DFT results

Task: estimate the r²SCAN+rVV10 result for Si(110), with one H on each top Si atom, after adsorbing 1.6 HF per nm² (1.25 nm² cell) (remark: a rebuilt layer, which a real surface needn't reach; from a provisional projection).
Answer: average ICOHP of the intact Si–Si back bonds before surface modification, for a lifted surface Si that binds 2 added F -5.58 eV and avg. ICOHP, intact back bonds to Si (modified surface, lifted surface Si bonded to 2 added F) -5.78 eV

Task: estimate the rev-vdW-DF2//r²SCAN+rVV10 result for the etch step (*O)2Si(OH)2 + HF(g) + HF(g) → (*O)SiF(OH)2 + *OH + HF(g) (HF breaking the Si-O back bond, with a second HF as the proton's relay) on α-quartz SiO2(0001) with 9.7 geminal silanols per nm² (1.44 nm² cell) (remark: r2SCAN+rVV10 missed its lab check on barriers; a higher saddle may lie on the way; a lower path may exist; the saddle covers only a later part of the step; the saddle covers only part of the step).
Answer: reverse barrier from the adsorbed products 0.57 eV